Formula	System	Method	Remark	Result
antiparallel bilayer ZrSe2 with AbC AcB stacking	2 GPa out-of-plane compression, bottom-to-top site notation, anions capitalized	HSE06 on r²SCAN+rVV10 geometries	not checked against measurements	theoretical energy band gap 1.14 eV
wurtzite GaN in which Be replaces 12.5% of the cations and 4.17% of the N sites are left vacant for charge compensation	relaxed lattice parameters and positions (zero stress), one Ga42Be6N46 SQS, no configurational averaging	HSE06	this method missed its lab check	theoretical energy band gap (counting any defect levels) 2.45 eV
polar orthorhombic (Pca21) Hf0.5Zr0.5O2 with Sr on 6.25% of the cation sites and compensating vacancies on 3.12% of the O sites	(111) film at -2% biaxial strain, one quasi-random Hf15Zr15Sr2O62 cell	HSE06 on r²SCAN+rVV10 geometries	not checked against measurements	theoretical energy band gap (counting any defect levels) 5.35 eV
wurtzite Al0.67Sc0.33N with Ga on 8.33% of the cation sites	stress-free, one quasi-random Al28Sc16Ga4N48 cell, uniform polarization reversal through the layered hexagonal structure	HSE06 on r²SCAN+rVV10 geometries	-	theoretical energy band gap (at the transition state) 2.89 eV
layered hexagonal Al0.83Sc0.17N alloyed with Gd (12.5% of the cation sublattice), flat layers imposed	relaxed lattice parameters and positions (zero stress), one Al34Sc8Gd6N48 SQS, no configurational averaging	LDA	the same calculation in HSE06 missed its lab check; 4f levels left out	theoretical energy band gap (counting any defect levels) 1.46 eV
Al-substituted SrHfO3 perovskite (2 Al replacing Hf, 1 O vacancy, 8-f.u. cell)	lowest arrangement found, stress-free, space group Amm2	DD-PBE0 on r²SCAN+rVV10 geometries	not checked against measurements	theoretical energy band gap 5.51 eV
monoclinic (P21/c) Hf0.5Zr0.5O2 with In on 12.5% of the cation sites and compensating vacancies on 3.12% of the O sites	stress-free, one quasi-random Hf14Zr14In4O62 cell	HSE06 on r²SCAN+rVV10 geometries	not checked against measurements	theoretical energy band gap (counting any defect levels) 5.13 eV
2L InSe in the parallel AbbA BccB structure	biaxial strain of +4%, stacking sequence read from the bottom up, capital letters denote anions	LDA	not checked against measurements	theoretical energy band gap 0.44 eV